According to revPBE, rock-salt indium(III) arsenide in Fm-3m, #225 has a formation energy of -0.06 eV/atom. In experiments on InAs (F-43m), the formation enthalpy is -58.6 kJ/mol (298 K).